{"compound": "NaMgCuSe2 (sodium magnesium copper selenide)", "space_group": "#13", "method": "r2SCAN", "electron band mass [m0]": 0.33}
{"compound": "BiCa2SbO6", "space_group": "#148", "system": "under an applied pressure of 2 GPa", "method": "r2SCAN", "remark": "without LO-TO splitting", "highest optical phonon frequency at Γ [cm^-1]": 691}
{"compound": "PdIn2 intermetallic", "space_group": "#123", "method": "SevenNet-l3i5 (machine-learned potential)", "remark": "without LO-TO splitting", "highest optical phonon frequency at Γ [cm^-1]": 163}
{"compound": "Ca2YZn3 intermetallic", "space_group": "#123", "method": "HISS", "N(E) within ~0.2 eV of E_F [states/eV per atom]": 0.564}